Simulation summary

low-density amorphous structure of InGaZnO4 at 5.24 grams per cubic centimetre, O atom (bonded to 4 In at 2.11 to 2.38 Å), defect-free, melt-quenched sample 2
functional: r2SCAN with semicore states
remark: such values missed their lab check; a learned potential made the glass
nuclear quadrupole coupling constant C_Q of ¹⁷O: 2.70 MHz

amorphous Ga2O3, O atom (bonded to 3 Ga; 3.25 Å from the defect) at interstitial H (charge +1; as a hydroxyl; nearest metals Ga at 2.2 Å, Ga at 2.3 Å, Ga at 2.6 Å, Ga at 2.9 Å and Ga at 2.9 Å)
functional: LAK on r2SCAN geometries
remark: such values missed their lab check; a learned potential made the glass; includes a lasting rearrangement of the glass
nuclear quadrupole coupling constant C_Q of ¹⁷O: 5.04 MHz

amorphous InGaZnO_x (In/Ga/Zn molar ratio 1/1/2), O atom (bonded to 2 In and 2 Zn at 2.12 to 2.17 Å), defect-free, melt-quenched sample 2
functional: HSE06 on r2SCAN geometries
remark: such values missed their lab check; a learned potential made the glass
nuclear quadrupole coupling constant C_Q of ¹⁷O: 4.03 MHz

amorphous In-Ga-Zn oxide (In:Ga:Zn = 4:2:3), O atom (bonded to 3 In; 2.86 Å from the defect) at an O vacancy (charge +2; the missing O was bonded to 3 In; nearest metals In at 2.3 Å, In at 2.4 Å, In at 2.7 Å, Ga at 3.0 Å and Zn at 3.1 Å)
functional: r2SCAN meta-GGA
remark: such values missed their lab check; a learned potential made the glass; includes a lasting rearrangement of the glass
nuclear quadrupole coupling constant C_Q of ¹⁷O: 5.34 MHz
EFG asymmetry parameter η: 0.38